{"formula": "MgAg₆Zn₅", "sg": "Cmmm", "xc": "r2SCAN meta-GGA", "nearest neighbours (Ag–Zn) [Å]": 2.68, "nearest neighbours (Mg–Ag) [Å]": 2.77}